* Ta5Ti3C4 (Cm): GAM (remark: doubtful: the cell and its end members may not have kept one structure) energy of mixing from Ti2C and Ta2C in the P-3m1 structure 16.66 meV/atom